* bare Cu(111), reaction [C4H9S]* + HfCp(NMe2)3 → NMe2* + [C4H9S]Hf(C5H5)(NMe2)2* (HfCp(NMe2)3 = (cyclopentadienyl)tris(dimethylamido)hafnium) at a full inhibitor layer of diethyl sulfide (bound by Et2S → C4H9S* + ½ H2; 2.7 per nm²), 1.48 nm² cell: r²SCAN+rVV10 (remark: an unconfirmed saddle) transition-state Hf–S distance (reacting atoms) 2.85 Å, transition-state Hf–N distance (reacting atoms) 3.29 Å, transition-state N–Cu distance (reacting atoms) 2.01 Å
* Al3Ni5 (space group Cmmm), anti-site disordering, long-range atomic order 0.00, ordered limit 1, random limit 0: r²SCAN on PBEsol geometries (remark: a cell changed shape, which a film might not allow) approximate Al share of the projected DOS at the Fermi level 4 %, approximate Ni share of the projected DOS at the Fermi level 96 %
* Ta (space group Im-3m), free-standing (110) slab, 0.7 nm thick,, 3-atomic-layer slab, ordered Cl adsorption on the top side at a coverage of 6.5 × 10¹⁴ atoms/cm², conduction along [001] at 300 K: PBEsol + non-self-consistent spin-orbit coupling on rescaled r²SCAN geometries (remark: not checked against measurements) ballistic electrical conductance per unit width with a rigid -0.2 eV shift of the Fermi level 12.7 G₀/nm, ballistic electrical conductance per unit width with a rigid -0.1 eV shift of the Fermi level 11.8 G₀/nm, ballistic electrical conductance per unit width with a rigid +0.1 eV shift of the Fermi level 11.0 G₀/nm, ballistic electrical conductance per unit width with a rigid +0.2 eV shift of the Fermi level 10.7 G₀/nm
* regular Si-O bond near the interface of nitrided SiO2 on 4H-SiC(11-20), 0.7 Å into the amorphous SiO2 from interface 1, total charge 0, reaction: Si-O + H2O → Si-OH + H-O: HISS + transition-state theory with a kT/h prefactor (remark: one path at one site in one model; may include a change elsewhere in the stack; not checked against measurements) log10(k_f/s⁻¹) with zero-point energy correction at 125 °C -4.0, log10(k_f/s⁻¹) with zero-point energy correction at 400 °C 3.1, log10 of the backward rate constant in s⁻¹, including ZPE correction, at 125 °C 10.4, log10 of the backward rate constant in s⁻¹, including ZPE correction, at 400 °C 11.6
* formation of the CO⁺/Mo(CO)(NH3)⁻ ion pair in electron collisions with free Mo(CO)2(NH3) molecules: r²SCAN-D4//ωB97X-D3(BJ) (remark: not checked against measurements; the double hybrid and the other functionals disagree; a ground state's spin is unsure) 0 K thermochemical threshold energy 15.37 eV
* a-SiO2 (4.1 OH/nm²), inhibitor layer of 1-hexene (bound by BuCHCH2 + H* → C6H13*), 1.45 nm² periodic slab, molecular surface concentration 0.7 nm⁻²: r²SCAN+rVV10 (remark: one patch of a glass that a learned potential made; the slab has a lower form; this layer may not form) fractional coverage based on van der Waals radii 0.26, largest opening diameter 7.7 Å, mean vertical distance from the surface to the molecules' topmost atoms 2.1 Å
* diamond cubic Si, nitrogen at a substitutional site next to platinum at a substitutional site, charge 0, spin 1/2, about C1 symmetry, nucleus: Si with 4 Si at 2.35 to 2.36 Å, 5.98 Å from the atom with the most spin: HSE06 (remark: this charge is never the stable one; the isotropic part lacks core polarization) Si-29 contact hyperfine constant -28.1 MHz, anisotropic ²⁹Si hyperfine constant b (A∥ = a + 2b) -3.93 MHz
* beta-Ga2O3, silicon substituting for gallium next to interstitial oxygen, most stable configuration of each charge state: HSE06 (remark: it may have changed its form; not checked against measurements) change in defect formation energy at -2% biaxial strain in the (001) plane for charge state -1, with the Fermi level at the VBM 160 meV